DFT results

Q: What does rev-vdW-DF2 give for an adlayer of atomic H on Al-terminated RuAl(100) (1.07 nm² cell)?
A: The electron work function at a surface coverage of 20.5 nm⁻² is 6.27 eV, the average QTAIM (Bader) charge per adsorbate at 20.5 nm⁻² is -0.54 e, the electron work function at a surface coverage of 22.3 nm⁻² is 6.85 eV, the average QTAIM (Bader) charge per adsorbate at 22.3 nm⁻² is -0.55 e, the electron work function at a surface coverage of 23.3 nm⁻² is 6.74 eV and the average QTAIM (Bader) charge per adsorbate at 23.3 nm⁻² is -0.55 e.

Q: What does rev-vdW-DF2 give for NH3 adsorbed on W(110) (1.14 nm² cell)?
A: The electron work function at a surface coverage of 0.9 nm⁻² is 4.27 eV, the average QTAIM (Bader) charge per adsorbate at 0.9 nm⁻² is 0.07 e, the electron work function at a surface coverage of 3.5 nm⁻² is 2.86 eV, the average QTAIM (Bader) charge per adsorbate at 3.5 nm⁻² is 0.00 e, the electron work function at a surface coverage of 5.3 nm⁻² is 2.54 eV and the average QTAIM (Bader) charge per adsorbate at 5.3 nm⁻² is -0.06 e.